formula; functional; remark; n-type SBH [eV]; p-type SBH [eV]
monolayer GaTe on Ta2Se; r2SCAN+rVV10 with HSE06 band edges; this method failed a lab check: a barrier's change between two contacts, against spectra; 0.374; 1.748
fcc Ni(100)/orthorhombic SiS2(010); r2SCAN+rVV10 with HSE06 band edges; this method failed a lab check: a barrier's change between two metals on one substrate; 2.43; 1.44
orthorhombic NiSi(111)/tetragonal Ba2PbO4(001); r2SCAN+rVV10 with HSE06 band edges; this method failed a lab check: a barrier's change between two metals on one substrate; -0.16; 2.57
Ge(110) covered by AuGa; r2SCAN with HSE06 band edges; this method failed its lab check; 0.69; -0.04